DFT results

r²SCAN+rVV10, with independent particles run on Sb16Te3 [R-3m] finished: 248 nm k value of the film = 1.92, film refractive index at 248 nm = 1.09
r²SCAN+U with the gap of HSE06, with independent particles run on pyrophanite (manganese titanate) [R-3] finished: 248 nm k value of the film = 0.48, film refractive index at 248 nm = 2.30
r²SCAN with the gap of HSE06, with independent particles run on R-phase bismuth ferrite finished: 248 nm k value of the film = 0.90, film refractive index at 248 nm = 3.07
r²SCAN+rVV10, with independent particles run on Sn4SbSe7 [P-3m1] finished: 248 nm k value of the film = 2.27, film refractive index at 248 nm = 1.58
r²SCAN+rVV10 with the gap of HSE06, with independent particles run on LiPbHoSe3 [Pnma] finished: 248 nm k value of the film = 2.76, film refractive index at 248 nm = 2.41
r²SCAN+rVV10, with independent particles run on K2Cu5Te5 [Cmcm] finished: 248 nm k value of the film = 1.97, film refractive index at 248 nm = 2.33
r²SCAN+U with the gap of HSE06, with independent particles run on Li2NiW2O8 [P-1] finished: 248 nm k value of the film = 0.23, film refractive index at 248 nm = 2.94
r²SCAN, with independent particles run on Mg6GaO8 [Fm-3m] finished: 248 nm k value of the film = 0.00, film refractive index at 248 nm = 1.68
r²SCAN, with independent particles run on Cu2MnTe3 [P2_1/m] finished: 248 nm k value of the film = 1.73, film refractive index at 248 nm = 2.41
r²SCAN+U with the gap of HSE06, with independent particles run on iron uranate (FeUO4) [Pca2_1] finished: 248 nm k value of the film = 0.96, film refractive index at 248 nm = 2.37
r²SCAN, with independent particles run on NaMgBi2 [I4/mmm] finished: 248 nm k value of the film = 2.47, film refractive index at 248 nm = 1.30
r²SCAN, with independent particles run on Nd2Ni2Cl [P6_3/mmc] finished: 248 nm k value of the film = 1.55, film refractive index at 248 nm = 1.35
r²SCAN+rVV10, with independent particles run on PdAsSe [P2_13] finished: 248 nm k value of the film = 2.07, film refractive index at 248 nm = 1.65
r²SCAN, with independent particles run on Y2Zn17 [R-3m] finished: 248 nm k value of the film = 2.93, film refractive index at 248 nm = 0.92
r²SCAN with the gap of HSE06, with independent particles run on SrRuO4 [I4_1/a] finished: 248 nm k value of the film = 0.99, film refractive index at 248 nm = 2.16
r²SCAN, with independent particles run on Sc7ZrN8 [Fm-3m] finished: 248 nm k value of the film = 1.10, film refractive index at 248 nm = 2.60